LDA predicts that a lanthanum scandate(001) slab (space group P21/m) (6.4 Å thin film) has an ionization potential of 5.55 eV.
r2SCAN+D3(BJ)-ATM predicts that the (110) surface of Rb2Cd2SSe2 (space group C2/m) (8.1 Å film) has an ionization potential of 4.41 eV.
r2SCAN predicts that an ordered Cd0.2Hg0.8Se0.4Te0.6(100) slab (space group I-4m2) (4.5 Å thin film) has an ionization potential of 5.38 eV.
PBEsol gives a sheet of AgCoCl3 an ionization potential of 5.89 eV.
HSE06 gives a NdY3S6(010) slab (space group P21/m) (5.9 Å thin film) an ionization potential of 5.91 eV.
BEEF-vdW gives a MgPtO3(11-20) slab (space group R3c) (10.3 Å thin film) an ionization potential of 6.35 eV.
PBEsol gives an ordered PbS0.2Se0.4Te0.4(100) slab (space group I4mm) (9.3 Å thin film) an ionization potential of 4.47 eV.
r2SCAN+rVV10 gives Pb substituting for Sn (next to 4 S and 2 Se) in a sheet of HfSn2S3Se3 (25% Pb) an ionization potential of 6.38 eV.
LDA predicts that an ordered Ga0.6Al0.4P0.8Sb0.2(010) slab (space group Imm2) (7.9 Å thin film) has an ionization potential of 4.91 eV.
HSE06 predicts that a Sr2FeTaO6(010) slab (space group P21/c) (11.2 Å thin film) (remark: not the ground state) has an ionization potential of 6.34 eV.
HSE06 gives a lonsdaleite silicon(10-11) slab (13.2 Å thick hydrogen-passivated film) an ionization potential of 4.89 eV.
HSE06 gives a MgCd2Te3(110) slab (space group Cmc21) (13.5 Å thin film) an ionization potential of 6.03 eV.
HISS gives the (110) surface of RbHgF2Br (space group P21/m) (3.9 Å film) an ionization potential of 8.37 eV.
r2SCAN+D3(BJ) gives a 2D form of boron monoselenide (space group R3m) (2-layer slab) (remark: doubtful: the cell may not be fully relaxed) an ionization potential of 5.53 eV.
LDA predicts that a 2D form of indium monotelluride (space group R-3m) (1-layer) has an ionization potential of 5.30 eV.
PBEsol gives a BeZn3Te4(100) slab (space group I-42m) (11.9 Å thin film) an ionization potential of 5.47 eV.
r2SCAN gives an α-HGaO2(010) slab (space group Pnma) (7.4 Å thin film) an ionization potential of 6.92 eV.
PBEsol gives the (110) surface of Fr2ScAgCl6 (space group Fm-3m) (14.7 Å film) an ionization potential of 6.58 eV.
HSE06 predicts that the (010) surface of Bi5Sb7 (space group Cm) (6.6 Å film) has an ionization potential of 4.72 eV.
HLE17 predicts that an AgZn2BO4(100) slab (space group I-42m) (9.5 Å thin film) has an ionization potential of 7.81 eV.
HSE06+D3 predicts that a 2D form of sodium hexachloropalladate(IV) (space group R-3) (2-layer slab) has an ionization potential of 8.77 eV.
HLE16 predicts that a CsMgTlCl6(11-20) slab (space group P312) (13.3 Å thin film) has an ionization potential of 8.55 eV.
r2SCAN+D3(BJ)-ATM predicts that the (11-20) surface of Ba2Zn2O2SeTe (space group P3m1) (10.5 Å film) has an ionization potential of 4.30 eV.
HISS gives a CsCdAs(100) slab (space group P4/nmm) (6.9 Å thin film) an ionization potential of 3.47 eV.